Simulation summary

Within DFT (r2SCAN), the (112) surface of V7Ir in I4/mmm is found to have a surface formation energy of 3.11 J/m².
Within DFT (r2SCAN), Al2GeO5 in P-1, #2 is found to have a ρ_calc of 4.76 g/cm^3, a decomposition energy (negative if stable) of 24 meV per atom and an E_coh of 5.88 eV/atom.
Within DFT (r2SCAN), BaNi20N4 in P4/mmm, #123 is found to have an E_f of 0.00 eV/atom.
GdIn23As8Se24 (20-1) in Cm, #8 was studied in r²SCAN+rVV10 (remark: perhaps lowered by a distortion), where its surface formation energy equals 0.58 J/m².